PBE0-D3(BJ) on r²SCAN+rVV10 geometries predicts that the reaction Sn-O + NH3 → Sn-NH2 + H-O of one molecule with one Sn-O bond in a-ZnSnO3 (at one 2.03 Å bond picked as typical, with the attacked Sn bonded to 6 O, and the leaving O to 1 Zn and 2 Sn at angles of 106° and 128° to the bond) (remark: not checked against measurements; a learned potential made the glass; other bonds change too; the search is unsure in glasses with a metal; the energy may include a settling of the glass) has a pre-reaction complex (PRC) formation energy from the free gas molecule and the empty glass host of 1.32 eV.

HISS predicts that Hf-site Si paired with Hf-site W in monoclinic hafnium(IV) oxide (P2_1/c) (net spin 1 μB at charge -1 and 2 μB at charge -2, in a metastable form at charge -2) (remark: may be a broken-symmetry spin state; the host also self-traps holes; such values missed their lab check) has a vertical transition energy for radiative hole capture, initial charge state -2 of 4.51 eV.

HSE06 hybrid DFT predicts that a Si dangling bond (backed by one Ge, one O and one Si) near the interface of HfO2/SiO2 on Si0.5Ge0.5(001) strained to Si (0.7 Å into the Si0.5Ge0.5 from interface 1, the upper (001) face of Si0.5Ge0.5 against SiO2, total charge 0, reaction: Si• + NH3 → Si-NH2 + H) (remark: one path at one site in one model; the molecule starts bonded to another atom; the released atom ends up bonded, not free; not checked against measurements) has an energy difference between final and initial states, E_f − Ei of 1.40 eV.

PBE0-D3(BJ)//ωB97X-D3(BJ) predicts that the product complex of the gas-phase ligand exchange Cu(acac)2 + SiH2I2 → Cu(acac)I + SiH2IOC(CH3)(CHC(CH3)(O)) (doublet; acac: acetylacetonate) (remark: not checked against measurements) has a 298 K enthalpy referenced to the isolated reactants of -75.4 kJ mol⁻¹.